Calculated properties

Al2PAs (R3m), +1% uniaxial strain along [0001]; PBEsol; lowest ω_opt(Γ) (< 0 if imaginary): 86.91 cm-1; orientationally averaged electronic relative permittivity ε_r,∞: 8.962
rhombohedral ordered Cd₀.₅Zn₀.₅O (R3m, rhombohedral); PBEsol; lowest ω_opt(Γ) (< 0 if imaginary): 47.18 cm-1
wurtzite GaN (P63mc), -1% biaxial strain in the (0001) plane; PBEsol; lowest ω_opt(Γ) (< 0 if imaginary): 135.4 cm-1
rhombohedral scandium bismuth aluminum oxide ScBi₂AlO₆ (R3, rhombohedral); PBEsol; lowest ω_opt(Γ) (< 0 if imaginary): 97.65 cm-1
Ge2SnSiO8 (Pmmm); PBEsol; lowest ω_opt(Γ) (< 0 if imaginary): 111.1 cm-1; orientationally averaged electronic relative permittivity ε_r,∞: 4.266; directionally averaged long-wavelength refractive index: 2.065
SnZrO3 (Pm-3m), at 5 GPa; r2SCAN; lowest ω_opt(Γ) (< 0 if imaginary): -204.5 cm-1
BN (P-6m2); optB88-vdW; lowest ω_opt(Γ) (< 0 if imaginary): 51.06 cm-1
cubic PbTiO₃; PBE; lowest ω_opt(Γ) (< 0 if imaginary): -187.9 cm-1
ε-CoSi, -3% biaxial strain in the (001) plane; GFN1-xTB (tight binding); lowest ω_opt(Γ) (< 0 if imaginary): 162.1 cm-1
2H-Ag, -1.5% biaxial strain in the (0001) plane; PET-OMat-S (machine-learned potential); lowest ω_opt(Γ) (< 0 if imaginary): 60.58 cm-1
orthorhombic Hf₂SnGeO₈ (Immm, orthorhombic), at 10 GPa; PBEsol; lowest ω_opt(Γ) (< 0 if imaginary): -30.22 cm-1
orthorhombic ordered Si₀.₃₇₅Ge₀.₆₂₅ (Pmm2, orthorhombic), +1.5% biaxial strain in the (100) plane, other dimensions held; PET-OMat-S (machine-learned potential); lowest ω_opt(Γ) (< 0 if imaginary): 82.37 cm-1
trigonal scandium aluminum antimonide ScAlSb₂ (P3m1, trigonal); LDA; lowest ω_opt(Γ) (< 0 if imaginary): 30.25 cm-1
monoclinic V₂NPO (P2/m, monoclinic); PET-OMAD-S (machine-learned potential); lowest ω_opt(Γ) (< 0 if imaginary): -72.49 cm-1
monoclinic ordered AlP₀.₆₂₅As₀.₃₇₅ (Pm, monoclinic); SevenNet-l3i5 (machine-learned potential); lowest ω_opt(Γ) (< 0 if imaginary): 66.54 cm-1
tetragonal potassium magnesium antimonide KMgSb (P4/nmm, tetragonal), -3% biaxial strain in the (001) plane, other dimensions held; LDA (remark: doubtful); lowest ω_opt(Γ) (< 0 if imaginary): 78.31 cm-1